The etch step *InCl + HCl(g) → *InCl-Cl + H (on 1 As) (HCl splitting its H-Cl bond; once the site has reacted with 1 HCl) on bare In0.5Ga0.5As(110) (1.46 nm² cell) was studied in r2SCAN+rVV10 (remark: the alloy is an ordered stand-in), where its change in zero-point energy upon adsorption, before reaction equals 0.02 eV.
The ligand transfer F* + NbCl5 → Cl* + NbFCl4, which hands Cl to a top In atom (originally bonded to 6 F) on InF3 (01-12) (1.17 nm² surface cell) was studied in r2SCAN+rVV10, where its ZPVE correction to the adsorption energy before reaction equals 0.02 eV and its zero-point vibrational energy correction to the overall reaction energy, separated reactants to separated products equals 0.00 eV.
Within r2SCAN+rVV10, the reaction O-H* + SiH3(NiPr2) → O-SiH3* + HNiPr2 (first ligand exchange) on hydroxylated monoclinic HfO2(001), with 7.6 bridging OH per nm² (1.06 nm² cell) is found to have a ZPE contribution to the adsorption energy of the intact reactant of 0.05 eV.
The etch step (*Si)2SiCl2 + Cl(g) → (*Si)SiCl3 + *Si• (Cl• breaking the Si-Si back bond; once the site has reacted with 1 Cl2) on Si0.5Ge0.5(100)-(2×1) with its dimer atoms each bearing one Cl (initial-state d(Si–Cl) = 2.04, 2.06 Å, d(Si–Si) = 2.33, 2.34 Å, 1.22 nm² surface cell) was studied in r2SCAN+rVV10 (remark: includes the strain of a crowded layer; one random arrangement of the alloy; without the halogen atom's spin-orbit coupling), where its ZPVE correction to the adsorption energy before reaction equals 0.02 eV.
Within r2SCAN+rVV10, the reaction Sn-O-H* + Zr(NMe2)4 → Sn-O-Zr(NMe2)3* + HNMe2 (next cycle's ligand exchange; following O-H* + SnCl4 → O-SnCl3* + HCl and then O-SnCl3* + H2O → O-SnCl2(OH)* + HCl and then O-SnCl2(OH)* + H2O → O-SnCl(OH)2* + HCl and then O-SnCl(OH)2* + H2O → O-Sn(OH)3* + HCl; the grafted Sn is bonded to one O and one OH of the surface) on α-cristobalite SiO2(101) with 4.9 single silanols per nm² (1.63 nm² cell) (remark: the starting surface has a lower form) is found to have a ZPE contribution to the adsorption energy of the intact reactant of 0.01 eV and a change in zero-point energy from isolated reactants to isolated products of 0.03 eV.
The etch step (*Ge)3GeI + HI(g) → (*Ge)2GeI2 + *GeH (HI breaking the Ge-Ge back bond) on mono-H-terminated Ge(111), one H per top-layer Ge (1.25 nm² surface cell) was studied in r2SCAN+rVV10, where its ZPVE correction to the adsorption energy before reaction equals 0.03 eV.
Within r2SCAN+rVV10, the reaction Ti(NMe2)4 → Ti(NMe2)3* + NMe2* (dissociative adsorption) on bare AlN(10-10) (0.93 nm² cell) is found to have a change in zero-point energy on adsorption, before reaction of 0.02 eV and a ZPE(product) − ZPE(separated reactants) of -0.01 eV.
The reaction OH* + HCOOH → O2CH* + H2O (surface group's replacement) on non-crystalline InGaZnO4 bearing 6.9 surface OH groups per nm² (1.16 nm² supercell) was studied in r2SCAN+rVV10 (remark: a more strongly bound state lies off this path; one patch of a glass that a learned potential made; the gas binds more strongly elsewhere, from where a barrier would be higher), where its ZPE contribution to the adsorption energy of the intact reactant equals 0.03 eV.
Within r2SCAN+rVV10, the etch step *ZnF + HF(g) → *ZnF-F + H (on 1 O), where F is shared with Zn and Zn (HF splitting its H-F bond) on fluorinated wurtzite ZnO (10-10) surface carrying 11.9 F atoms per nm² (before the step the site Zn has bonds of 1.88, 1.93 and 1.99 (to O) and 2.05 Å (to F), 1.34 nm² slab cell) (remark: the surface is metastable, as it has a lower form) is found to have a change in zero-point energy upon adsorption, before reaction of 0.08 eV and a ZPE correction to ΔE_rxn (product relative to separated reactants) of 0.11 eV.